Calculated properties

| compound | system | theory | remark | result |
|---|---|---|---|---|
| H2O on a Si(100)-(2×1) slab whose dimer atoms each carry one H | intact molecule, surface coverage 0.85 nm^-2 | RPA@PBEsol//r2SCAN+rVV10 | not checked against measurements | E_ads (negative for stable adsorption) -0.14 eV |
| AlCl3 on Ru(0001) bearing a (2×2) quarter layer of O at hcp sites | intact molecule, surface coverage 0.99 nm^-2 | rev-vdW-DF2 | not checked against measurements; counts from the monomer, though the vapour can be largely dimers | E_ads (negative for stable adsorption) -2.20 eV |
| SiH3Cl/MoSi2(110) (tetragonal phase, Mo/Si-terminated) | - | rev-vdW-DF2 | this method missed its lab check | adsorption energy (negative values indicate binding) -1.61 eV; formation energy w.r.t. SiH4(g) + HCl(g) + H2(g) -2.37 eV |
| AlMe2Cl adsorbed on hydroxylated α-Al2O3(0001), with 5.1 terminal OH and 5.1 bridging OH per nm² | intact molecule, surface coverage 0.73 nm^-2 | rev-vdW-DF2//r2SCAN+rVV10 | not checked against measurements; counts from the monomer, though the vapour can be largely dimers | E_ads (negative for stable adsorption) -1.64 eV |
| HCl on α-cristobalite SiO2(101) with 4.9 single silanols per nm² | intact molecule, surface coverage 0.61 nm^-2 | r2SCAN+rVV10 | this method missed its lab check | E_ads (negative for stable adsorption) -0.43 eV |
| NMe3 adsorbed on 4H-SiC(0001), with one OH on each top Si atom | intact molecule, surface coverage 1.02 nm^-2 | RPBE-D3//r2SCAN+rVV10 | not checked against measurements; an idealized termination | E_ads (negative for stable adsorption) -0.52 eV |
| thiophene adsorbed on β-Si3N4(0001) with 6.0 F and 6.0 NH per nm² | intact molecule, surface coverage 0.67 nm^-2 | ωB97M-V//r2SCAN+rVV10 | not checked against measurements | E_ads (negative for stable adsorption) -0.52 eV |
| SiMe3Cl adsorbed on amorphous HfO2 with 6.7 F per nm² | intact molecule, surface coverage 0.84 nm^-2 | RPA+rSE@PBEsol//r2SCAN+rVV10 | not checked against measurements; one small patch, and a learned potential made the glass; the surface is metastable, as it has a lower form | E_ads (negative for stable adsorption) -0.93 eV |
| ZnEt2 adsorbed on Si0.5Ge0.5(100)-(2×1), with one H on each dimer atom | intact molecule, surface coverage 0.82 nm^-2 | ωB97M-V//r2SCAN+rVV10 | not checked against measurements; one random arrangement of the alloy; at best metastable, as a reacted form is lower in r2SCAN+rVV10 | E_ads (negative for stable adsorption) -0.59 eV |
| EtI adsorbed on bare Cu(111) | intact molecule, surface coverage 1.14 nm^-2 | vdW-DF2 | the same calculation in r2SCAN+rVV10 missed its lab check | E_ads (negative for stable adsorption) -0.44 eV |
| pyridine adsorbed on Mo(110), with half a layer of O in threefold hollows (2×1) | coverage 0.89 per nm², intact | RPA@PBEsol//r2SCAN+rVV10 | not checked against measurements | E_ads (negative for stable adsorption) -1.04 eV |
| N2 adsorbed on Si-terminated NbSi2(10-12) | - | r2SCAN+rVV10//rev-vdW-DF2 | the same calculation in rev-vdW-DF2 missed its lab check | adsorption energy (negative values indicate binding) -0.45 eV; ΔEf [NH3(g)/H2(g) reference] 1.54 eV |